DFT results

crystal; space group; system; functional; remark; result
fluorinated bixbyite In2O3(111), with 3.4 bridging F per nm², after adsorbing 4.5 HF per nm²; -; 1.78 nm² cell; r²SCAN+rVV10; a rebuilt layer, which a real surface needn't reach; "mean Bader charge before the modification (surface O bonded to 1 H of the added atoms) -1.25 e; mean Bader charge after the modification (surface O bonded to 1 H of the added atoms) -1.24 e; mean length of the intact back bonds to In before the modification (surface O bonded to 1 H of the added atoms) 2.142 Å; mean length of the intact back bonds to In after the modification (surface O bonded to 1 H of the added atoms) 2.234 Å"
amorphous In-Ga oxide (In:Ga = 1:1); -; "O atom (bonded to 3 In and 1 Ga; 2.67 Å from the defect) at an O vacancy holding one H (charge +1; as H on metal; the missing O was bonded to 3 In and 1 Ga; nearest metals Ga at 1.9 Å, In at 2.2 Å, In at 2.5 Å, In at 2.8 Å and In at 3.2 Å)"; DFT (r2SCAN); "not checked against measurements; a learned potential made the glass; without the cell's charged background, about 0.2 eV higher per unit of positive charge; with the core hole its sign may differ"; "initial-state O 1s binding-energy shift (relative to its element's mean in the defect-free film) 0.32 eV; initial-state O 1s binding-energy shift (relative to the same atom without the defect) 0.27 eV"
NiSi; No. 62; P interstitial migration, at rest P takes a site of Ni and pushes that atom out, at the highest saddle for diffusion within the (001) plane, P next to 4 Ni and 2 Si, host Ni displaced off the lattice sites; DFT (r2SCAN); -; "vibrational energy ħω of P in the fixed host (lower of two modes across the path) 44 meV; vibrational energy ħω of P in the fixed host (higher of two modes across the path) 51 meV"
alpha-quartz SiO2; P3221; B on Si's site next to N on O's site, charge +1, spin 1/2, about C1 symmetry, nucleus: O with 2 Si at 1.60 to 1.64 Å, 2.88 Å from the atom with the most spin; PBEsol on HSE06 geometries; -; "isotropic ¹⁷O hyperfine coupling a -2.96 MHz; axial ¹⁷O hyperfine coupling b (A∥ = a + 2b) -1.74 MHz; quadrupole coupling eQVzz/h of ¹⁷O -5.62 MHz; net spin on the atom (in its Voronoi cell) 0.010 electrons"
baddeleyite-type HfO2; -; N interstitial defect complexed with F at the O position (N_i–F_O), charge +1, spin 1/2, on the O site with 3 Hf at a mean 2.08 Å, about C1 symmetry, nucleus: F with 3 Hf at 2.15 to 2.26 Å and 1 O at 2.45 Å, part of the defect, 2.54 Å from the atom with the most spin; DD-PBE0 on HSE06 geometries; this charge is never the stable one; "isotropic ¹⁹F hyperfine coupling a 1.11 MHz; axial ¹⁹F hyperfine coupling b (A∥ = a + 2b) 6.41 MHz; net spin on the atom (in its Voronoi cell) 0.002 electrons"
dissociative attachment process e + ClF4 → F⁻ + ClF3 in the gas phase; -; -; CCSD(T)//ωB97X-D3(BJ); not checked against measurements; thermochemical threshold energy at 0 K -2.92 eV
bare (110) face of tungsten; -; "WCl5 adsorbed on a full inhibitor layer of aniline (bound by aniline → C6H6N* + ½ H2; 2.0 per nm²), less one molecule per cell,, supercell area of 1.48 nm²"; transition-state theory on optB88-vdW//r²SCAN+rVV10; "not checked against measurements; with estimated vibrations"; "Arrhenius activation energy of molecular desorption (400 °C) 5.84 eV; log10 of the rate constant of molecular desorption in s⁻¹ (250 °C) -38.7; log10 of the rate constant of molecular desorption in s⁻¹ (400 °C) -26.2; log10 of the rate constant of molecular desorption in s⁻¹ (550 °C) -18.2"
BePd2; No. 139; -; PBEsol + Boltzmann transport with electron-phonon scattering; the same calculation in r2SCAN missed its lab check on Hall coefficients for a constant mean free path; "ordinary weak-field Hall coefficient at 295 K (negative if electron-like) (field along a) -0.809 ×10⁻¹⁰ m³/C; ordinary weak-field Hall coefficient at 295 K (negative if electron-like) (field along c) 0.233 ×10⁻¹⁰ m³/C; ordinary weak-field Hall coefficient at 295 K (negative if electron-like) (averaged over directions) -0.462 ×10⁻¹⁰ m³/C; phonon-limited Hall mobility at 295 K (from the means over directions) 13 cm²/(V s)"
lone ruthenium atom adsorbed on the (10-12) plane of its own hcp crystal (Ru); -; most stable termination, unreconstructed; DFT (r2SCAN); "not checked against measurements; uses lower magnetic states in which it wasn't relaxed"; "Vineyard attempt frequency (along [010]) 3.8 THz; magnitude of the saddle's imaginary frequency (along [010]) 1.8 THz"
reduced-density amorphous InGaZnO4 (ρ = 4.75 g cm⁻³); -; "O atom (bonded to 2 In and 2 Zn; 3.78 Å from the defect) at an O vacancy holding one H (charge +1; as H on metal; the missing O was bonded to 2 In and 1 Ga; nearest metals Ga at 1.8 Å, In at 2.3 Å, In at 2.4 Å, Ga at 3.3 Å and Zn at 3.4 Å)"; HSE06 on r²SCAN geometries; "such values missed their lab check; a learned potential made the glass"; quadrupole coupling C_Q of ¹⁷O 4.63 MHz
perovskite cell of 4 SrTiO3 units with 1 of its strontium atoms replaced by magnesium; -; stress-free, space group Pm, pseudocubic axes a ≤ b ≤ c, single domain at 0 K and fixed strain; r²SCAN+rVV10 with PBEsol's Born charges and ε∞; "this method missed its lab check; the cell is polar, so this may be a frozen ferroelectric's response; omits the quantum motion that keeps real SrTiO3 non-polar"; "permittivity between fields of ±1 MV/cm (along b) 91.6; polarization induced by 1 MV/cm (along b) 8.02 μC/cm²; energy density stored at 1 MV/cm (along b) 3.73 J/cm³"
the reaction TiCl2* + H* → TiCl* + HCl* on Al-terminated γ-TiAl(110); -; -; r²SCAN+rVV10//rev-vdW-DF2; "the same calculation in rev-vdW-DF2 missed its lab check; the energy of spin polarization is rev-vdW-DF2's; the slab's lower magnetic state isn't used"; activation barrier from the separately adsorbed reactants 2.65 eV
monoclinic ZrO2; P21/c; F on O's site next to interstitial H, charge +1, spin 1/2, on the O site with 3 Zr at a mean 2.09 Å, about C1 symmetry, nucleus: O with 4 Zr at 2.11 to 2.31 Å, 2.11 Å from the atom with the most spin; PBEsol on HSE06 geometries; this charge is never the stable one; "isotropic ¹⁷O hyperfine coupling a 1.34 MHz; axial ¹⁷O hyperfine coupling b (A∥ = a + 2b) -6.43 MHz; quadrupole coupling eQVzz/h of ¹⁷O 0.34 MHz; net spin on the atom (in its Voronoi cell) 0.073 electrons"
a C dangling bond (backed by three Si) with added SH near the interface of SiO2 on the polar faces of 4H-SiC; -; 0.9 Å into the 4H-SiC from interface 2, the C face, (000-1), of 4H-SiC against SiO2; HISS; "one site in one model; one charge is only metastable; a lower structure may be missing; the same calculation in HSE06 missed its lab check"; transition level above valence band of 4H-SiC (+2/+1) -0.58 eV
bare TiN(100) surface; -; "RuO4 adsorbed on a full inhibitor layer of pyridine (bound by pyridine → C5H4N* + ½ H2; 4.5 per nm²), in-plane cell area 1.78 nm², pressure of the gas 10 Pa"; transition-state theory on optB88-vdW//r²SCAN+rVV10; "not checked against measurements; its electronic state is in doubt; the adsorbed precursor is ionized, so this holds only at about one per cell; with estimated vibrations"; log10 of the equilibrium fractional coverage by the intact molecule, ignoring reactions (250 °C) 0.0
surface reaction hfac(ads) + H2O2(ads) → Hhfac(ads) + OOH(ads) on Rh(111); -; Hhfac: hexafluoroacetylacetone (enol), hfac: hexafluoroacetylacetonate; optB88-vdW//rev-vdW-DF2; "not checked against measurements; a bond is so stretched that an adsorbate may be little more than its pieces"; reaction energy (each species adsorbed separately) -0.18 eV
Cu; No. 225; self-supporting film (orientation (111), thickness 3.1 nm), 15 monolayers; DFT (r2SCAN); -; "relaxed interlayer spacing (layers 1 and 2 from the top) 2.050 Å; relaxed interlayer spacing (layers 2 and 3 from the top) 2.058 Å; relaxed interlayer spacing (layers 3 and 4 from the top) 2.058 Å"
a-Al2O3 with a surface OH coverage of 7.2 per nm²; -; reaction AsH3 → AsH2* + H* (with the H going to the surface's O), in-plane cell area 1.11 nm², pressure of the gas 10 Pa; transition-state theory on r²SCAN+rVV10; "this method missed its lab check on sticking probabilities; a lower path may exist; one patch of a glass that a learned potential made; the product can fall back, so it assumes a further step that takes 1 s; the slab has a lower form"; "log10 of the net rate per site in s⁻¹, ignoring competing reactions (150 °C) -12.9; log10 of the net rate per site in s⁻¹, ignoring competing reactions (250 °C) -12.5; log10 of the net rate per site in s⁻¹, ignoring competing reactions (350 °C) -12.3; log10 of the net rate per site in s⁻¹, ignoring competing reactions (450 °C) -12.1"
monoclinic (P21/c) ZrO2 with Fe on 12.5% of the cation sites and compensating vacancies on 3.12% of the O sites; -; stress-free, one quasi-random Zr28Fe4O62 cell; DFT (r2SCAN); not checked against measurements; mean optical permittivity 5.02
tausonite (TiSrO3); -; As at the Ti position (AsTi), at the chemical-potential limit giving the lowest formation energy, Δμ(As) = 0 eV, Δμ(Ti) = -5.67 eV (elemental references); r²SCAN with HSE06 band edges; not checked against measurements; "formation energy with Fermi level at valence band top (charge +1) -1.71 eV; formation energy with Fermi level in mid gap -0.04 eV"
a CuInP2S6-type monolayer of CuInP2S6; -; at +2% biaxial strain, in a form with the mobile ion in the middle plane, moved towards the other metal, on the polar form's lattice; DFT-PBEsol; not checked against measurements; energy relative to the polar form 210.66 meV per 10-atom cell
4H-SiC; P63mc; Si on C's site next to interstitial O, 4H polytype, charge 0, C1 symmetry, local vibrational mode: the 3rd highest of 3 found about its light atoms, an asymmetric Si-Si-Si stretch, in a phonon gap; DFT (r2SCAN); "its lab check passed, but had no case like this; the structure changed as it relaxed"; "harmonic wavenumber 672 cm-1; harmonic wavenumber (¹⁸O in place of ¹⁶O at the defect's O) 668 cm-1; harmonic wavenumber (³⁰Si in place of ²⁸Si at the defect's Si) 665 cm-1"
gaseous As2H4; -; name: diarsane; r²SCAN-D4//ωB97X-D3(BJ); -; adiabatic ionization energy 8.68 eV
gas-phase dissociative ionization e⁻ + GaCl2(OPh) → GaCl2 + OPh⁺ + 2 e⁻; -; -; PBE0-D3(BJ)//ωB97X-D3(BJ); not checked against measurements; thermochemical threshold energy at 0 K 11.46 eV
otherwise Cl-passivated Si(001)-2×1 surface; -; reaction Si2H6(g) → Si2H5* + H* (dissociative adsorption) at the two atoms of one dimer (bare Si and bare Si), surface supercell of 2.36 nm²; transition-state theory on rev-vdW-DF2//r²SCAN+rVV10; r2SCAN+rVV10 missed its lab check on barriers; "log10 of the rate of crossing the barrier in s⁻¹ (from the gas at 1 Torr, per free site, 400 °C) 3.7; log10 of the rate of crossing the barrier in s⁻¹ (from the gas at 1 Torr, per free site, 600 °C) 3.2; log10 of the rate of crossing the barrier in s⁻¹ (from the gas at 1 Torr, per free site, 800 °C) 3.0; log10 of the rate of crossing the barrier in s⁻¹ (from the gas at 1 Torr, per free site, 1000 °C) 2.9; log10 of the rate constant of crossing the barrier in s⁻¹ (from the adsorbed state, 400 °C) 10.2; log10 of the rate constant of crossing the barrier in s⁻¹ (from the adsorbed state, 600 °C) 10.7"
reaction CoCp(CO)2(g) + 5/2 H2(g) → Co(s) + CH3CHCH2(g) + C2H4(g) + 2 CO(g); -; -; RPBE//rev-vdW-DF2; this method missed its lab check, putting depositions too far uphill; "electronic reaction energy 0.45 eV; reaction free energy with each gas at 1 bar (200 °C) -0.05 eV; reaction free energy with each gas at 1 bar (300 °C) -0.21 eV; reaction free energy with each gas at 1 bar (400 °C) -0.36 eV"
Ag5RbSe3; No. 125; r2SCAN lattice parameters and atomic positions; LAK + Boltzmann transport with a constant relaxation time; "the same calculation in r2SCAN missed its lab check on Hall coefficients for a constant mean free path; its Fermi surface is small, so slight doping could change this greatly; a component's sign depends on the scattering that is assumed; so anisotropic that a polycrystal's value can lie far from the mean"; "ordinary weak-field Hall coefficient at 295 K (negative if electron-like) (field along a) -4120 ×10⁻¹⁰ m³/C; ordinary weak-field Hall coefficient at 295 K (negative if electron-like) (field along c) -3440 ×10⁻¹⁰ m³/C; ordinary weak-field Hall coefficient at 295 K (negative if electron-like) (averaged over directions) -3890 ×10⁻¹⁰ m³/C"
D022 TaPd3; I4/mmm; -; r²SCAN + Boltzmann transport; this method missed its lab check; "phonon-limited resistivity at 373 K (along a) 11.4 μΩ cm; phonon-limited resistivity at 373 K (along c) 15.8 μΩ cm; phonon-limited resistivity at 373 K (averaged over directions) 12.6 μΩ cm"
splitting of a free CHClBr molecule into neutral CHBr and Cl fragments; -; -; CCSD(T)//ωB97X-D3(BJ); "not checked against measurements; a ground state's spin is unsure; spin-contaminated"; bond dissociation energy at 0 K 3.59 eV
zinc blende AlN with Li on 4.17% of the cation sites and V on 4.17% of the cation sites; -; stress-free, one quasi-random Al44Li2V2N48 cell; DFT (r2SCAN); "not checked against measurements; a structure has almost no gap, so the k-mesh may be too coarse"; energy relative to the wurtzite phase 79.2 meV per formula unit
NiSi2; -; open step along [11-2] on the (111) surface, fluorite structure, unreconstructed, terrace ending in a whole Si-Ni-Si layer, one layer high, from the vicinal (132) surface with terraces 7.6 Å wide, lowest-energy edge termination in PBEsol at midway chemical potentials, whose least coordinated atom is Si with 5 neighbours, stoichiometric; DFT-PBEsol; -; "lowering of the step energy by relaxation (per period) 347 meV; number of missing neighbours per period (within 2.80 Å, beyond the terraces') 4; step period 6.60 Å; step height 3.11 Å"
amorphous In-Zn-O with In:Zn = 1:3; -; "O atom (bonded to 1 In and 3 Zn; 2.46 Å from the defect) at interstitial H (charge +1; as a hydroxyl; nearest metals Zn at 2.4 Å, Zn at 2.4 Å, Zn at 2.5 Å, Zn at 2.9 Å and Zn at 2.9 Å)"; LAK on r²SCAN geometries; "such values missed their lab check; a learned potential made the glass"; quadrupole coupling C_Q of ¹⁷O -1.04 MHz